{"compound": "Si0.5Ge0.5(100), with OH on each dimer's Si and H on its Ge, on alternate sides of the row", "system": "reaction Ge-H* + Ru(EtCp)2 → Ge-Ru(EtCp)* + EtCpH (Ru(EtCp)2 = bis(ethylcyclopentadienyl)ruthenium) at a full inhibitor layer of (dimethylamino)trimethylsilane (bound by SiMe3(NMe2) + H* → SiC3H9* + C2H7N; 3.3 per nm²), less one molecule per cell,, 1.22 nm² cell", "method": "optB88-vdW//r2SCAN+rVV10", "remark": "not checked against measurements; one random arrangement of the alloy", "energy of the adsorbed products relative to the separated reactants [eV]": 0.82}
{"compound": "bare W(110)", "system": "reaction [C6H12BO2]* + HfCl4 → Cl* + [C6H12BO2]HfCl3* at a full inhibitor layer of pinacolborane (bound by HBpin → BC6H12O2* + ½ H2; 2.7 per nm²), 1.48 nm² cell", "method": "r2SCAN+rVV10", "Bader charge on the reacting W atom in the transition state [e]": 0.02, "Bader charge on the reacting B atom in the transition state [e]": 1.02, "Bader charge on the reacting Hf atom in the transition state [e]": 2.03, "Bader charge on the reacting Cl atom in the transition state [e]": -0.68}
{"compound": "clean Cu(110) surface", "system": "tetrakis(dimethylamido)hafnium adsorbed on a full inhibitor layer of aniline (bound by aniline → C6H6N* + ½ H2; 3.7 per nm²), less one molecule per cell,, at a gas pressure of 10 Pa, in a 1.08 nm² simulation cell", "method": "transition-state theory on r2SCAN+rVV10", "remark": "not checked against measurements; with estimated vibrations", "log10 of the fractional coverage of physisorbed or chemisorbed intact molecules in equilibrium with the gas at 250 °C, not counting reactions": -3.1}
{"compound": "native oxide of molybdenum, modeled as amorphous MoO3 with 4.1 OH per nm²", "system": "reaction C2H3O2* + H2 → AcOH + H* at a full inhibitor layer of acetic acid (bound by AcOH + OH* → C2H3O2* + H2O; 4.1 per nm²), at a gas pressure of 10 Pa, in a 1.46 nm² simulation cell", "method": "transition-state theory on ωB97M-V//r2SCAN+rVV10", "remark": "r2SCAN+rVV10 missed its lab check on layers' densities and losses; an upper limit; from a constrained structure, not a true saddle; one patch of a glass that a learned potential made; the loss may only thin the layer; the reference surface relaxed to a lower form; with estimated vibrations", "common logarithm of the net per-site reaction rate in s⁻¹ at 150 °C, competition from other reactions ignored": -12.8, "common logarithm of the net per-site reaction rate in s⁻¹ at 250 °C, competition from other reactions ignored": -9.6, "common logarithm of the net per-site reaction rate in s⁻¹ at 350 °C, competition from other reactions ignored": -7.4, "common logarithm of the net per-site reaction rate in s⁻¹ at 450 °C, competition from other reactions ignored": -5.8}
{"compound": "methyl-terminated amorphous SiO2 with residual OH (2.8 Si-CH3 and 1.4 OH per nm²), a model of SiOCH", "system": "reaction O-H* + CCTBA → O-Co2(CO)6(C6H10·H)* (CCTBA = dicobalt hexacarbonyl tert-butylacetylene), at a gas pressure of 10 Pa, in a 1.45 nm² simulation cell", "method": "transition-state theory on optB88-vdW//r2SCAN+rVV10", "remark": "r2SCAN+rVV10 missed its lab check on sticking probabilities; a lower path may exist; one patch of a glass that a learned potential made; the product can fall back, so it assumes a further step that takes 1 s; the slab may have a lower form; with estimated vibrations", "common logarithm of the net per-site reaction rate in s⁻¹ at 150 °C, competition from other reactions ignored": -16.7, "common logarithm of the net per-site reaction rate in s⁻¹ at 250 °C, competition from other reactions ignored": -16.6, "common logarithm of the net per-site reaction rate in s⁻¹ at 350 °C, competition from other reactions ignored": -16.6, "common logarithm of the net per-site reaction rate in s⁻¹ at 450 °C, competition from other reactions ignored": -16.5}
{"compound": "bare Ru(0001)", "system": "TiBr4 adsorbed on a full inhibitor layer of (dimethylamino)trimethylsilane (bound by SiMe3(NMe2) → SiC5H14N* + ½ H2; 1.9 per nm²), 1.57 nm² cell", "method": "optB88-vdW//r2SCAN+rVV10", "remark": "not checked against measurements; it binds more strongly between the inhibitors; the adsorbed precursor is ionized, so this holds only at about one per cell", "adsorption energy for molecular (undissociated) adsorption, negative if favourable [eV]": -0.88}
{"compound": "clean TiN(100) surface", "system": "MoO2Cl2 adsorbed on a full inhibitor layer of 1-octanethiol (bound by OctSH → C8H17S* + ½ H2; 5.6 per nm²), less one molecule per cell,, surface cell area 1.78 nm²", "method": "r2SCAN+rVV10", "remark": "the adsorbed precursor has a lower state, perhaps behind a barrier; the reference layer relaxed to a lower form", "shortest distance from the molecule's Mo to an inhibitor's H [Å]": 3.10, "height of the precursor's Mo relative to the undisturbed layer's topmost non-H atom [Å]": 1.3, "net Bader charge of the adsorbed molecule [e]": -0.19}
{"compound": "(0001) facet of wurtzite-type ZnO bearing 5.6 bridging hydroxyl (OH) groups per square nanometer", "system": "reaction C4H9S* → C4H8 + SH* at a full inhibitor layer of butanethiol (bound by BuSH + OH* → C4H9S* + H2O; 5.5 per nm²), surface cell area 1.44 nm²", "method": "transition-state theory on rev-vdW-DF2//r2SCAN+rVV10", "remark": "r2SCAN+rVV10 missed its lab check on layers' densities and losses; the polar slab has an unscreened field", "Ea(forward, 250 °C) in the Arrhenius rate law [eV]": 2.57, "decadic logarithm of the rate constant for the forward step in s⁻¹ at 250 °C": -10.7, "log10 of the backward rate constant (s⁻¹) at 250 °C": -5.0}
{"compound": "bare cubic TaN(100), distorted", "system": "reaction [C4H12NSi]* + Hf(NMe2)4 → NMe2* + [C4H12NSi]Hf(NMe2)3* (Hf(NMe2)4 = tetrakis(dimethylamido)hafnium) at a full inhibitor layer of bis(dimethylamino)dimethylsilane (bound by SiMe2(NMe2)2 → SiC4H12N* + C2H6N*; 1.3 per nm²), at a gas pressure of 10 Pa, in a 1.54 nm² simulation cell", "method": "transition-state theory on r2SCAN+rVV10", "remark": "not checked against measurements; from a constrained structure, not a true saddle; its electronic state is in doubt; the ideal slab's distortion is peculiar to this cell; with estimated vibrations", "log10 of the frequency factor for reaction of the adsorbed molecule in s⁻¹ at 250 °C": 6.6, "log10 of the surface reaction rate constant relative to the adsorbed state, k in s⁻¹, T = 250 °C": -24.0}
{"compound": "Si(100)-(2×1), with one H on each dimer atom", "system": "reaction Ru(acac)2(CO)2 → RuC12H14O6* (in which the surface's Si-Si bond parts; Ru(acac)2(CO)2 = bis(acetylacetonato)dicarbonylruthenium), 2.36 nm² cell", "method": "r2SCAN+rVV10", "C–Si bond length of the newly formed bond in the product [Å]": 1.93, "O–Si bond length of the newly formed bond in the product [Å]": 1.67}
{"compound": "non-crystalline Al2O3 with 7.2 surface OH groups per square nanometer", "system": "MoO2Cl2 adsorbed on a full inhibitor layer of butylsilane (bound by SiH3(nBu) + H* → SiC4H11* + H2; 2.7 per nm²), less one molecule per cell,, at a gas pressure of 10 Pa, in a 1.11 nm² simulation cell", "method": "transition-state theory on optB88-vdW//r2SCAN+rVV10", "remark": "not checked against measurements; one patch of a glass that a learned potential made; the slab has a lower form; with estimated vibrations", "log10 of the fractional coverage of physisorbed or chemisorbed intact molecules in equilibrium with the gas at 400 °C, not counting reactions": -8.7}
{"compound": "clean Mo(110) surface", "system": "reaction MoF6 → MoF5* + F* at a full inhibitor layer of butanal (bound by butanal → C4H7O* + ½ H2; 5.9 per nm²), less one molecule per cell,, surface cell area 1.54 nm²", "method": "optB88-vdW//r2SCAN+rVV10", "remark": "not checked against measurements; other bonds change too; the inhibitors move aside, over an unknown barrier", "energy of the adsorbed products relative to the separated reactants [eV]": -1.97}